- clean (0001) facet of Ru, reaction Hacac → acac* + H* (by O-H scission; Hacac = acetylacetone (enol)), in-plane cell area 1.01 nm²: r2SCAN+rVV10 Bader partial charge on the reacting Ru atom in the transition-state structure 0.17 e, Bader partial charge on the reacting H atom in the transition-state structure 0.18 e